At the PET-OMat-S (machine-learned potential) level, trigonal As5Ga6N (P3m1) shows an average volume per atom of 22 Å³ per atom.

According to r2SCAN+rVV10, α-magnesium sesquicarbide (at 6 gigapascals) has an average volume per atom of 12 Å³ per atom.

According to GGA-PBEsol, orthorhombic Au2SnSrZn (F222) (ordered variant in F222) has an average volume per atom of 23 Å³ per atom.

According to PET-MAD-S 1.6 (machine-learned potential), TaTiPtAl3 (P63mc) has an average volume per atom of 15 Å³ per atom.

At the PET-MAD-S 1.6 (machine-learned potential) level, monoclinic Br2Cl2H2LiRb (C2) (ordered, space group C2, 67% unlike pairs) shows an average volume per atom of 26 Å³ per atom.

According to GGA-PBEsol, tetragonal B2Nb3 (P4/mbm) has an average volume per atom of 12 Å³ per atom.

According to PET-OMat-S (machine-learned potential), Si3Ge6C (R3m) (-2% uniaxial strain along [0001]) has an average volume per atom of 20 Å³ per atom.

According to r²SCAN, trigonal Ba3HfO9Sc2 (P-3m1) (under biaxial strain of +1% in the (0001) plane) has an average volume per atom of 15 Å³ per atom.

At the LDA+SOC level, trigonal Bi2Li2Th (P-3m1) (at 2 gigapascals) shows an average volume per atom of 25 Å³ per atom.

According to r2SCAN+D3(BJ), orthorhombic C4Cu4Lu3Y (Cmmm) has an average volume per atom of 15 Å³ per atom.

At the r²SCAN level, RbAgHgTe2 (I-4m2) shows an average volume per atom of 33 Å³ per atom.

At the PET-MAD-S 1.6 (machine-learned potential) level, orthorhombic CuFeNb3 (Fmmm) shows an average volume per atom of 16 Å³ per atom.